{"compound": "(10-10) surface of GaN with one NH2 group bound to each outermost gallium atom and one hydrogen atom to each outermost nitrogen atom", "system": "Ga atom (in CH5GaN; bonded to N and C, and to 2 N of the surface) of the adsorbed product of the step N-GaMe2* + NH3 → N-GaMe(NH2)* + CH4 (earlier: GaMe3 binds at N-H and loses Me as CH4), adsorbed at a surface density of 1.01 × 10¹⁴ per cm²", "method": "r²SCAN+rVV10", "remark": "the product may have lower forms", "gallium–nitrogen bond length [Å]": 1.92, "gallium–carbon bond length [Å]": 1.98, "distance from Ga to the nearest surface N atom [Å]": 1.97, "d_max(Ga–N) to the surface [Å]": 1.99, "Δz above the uppermost heavy atom of the adsorbate-free surface [Å]": 0.2}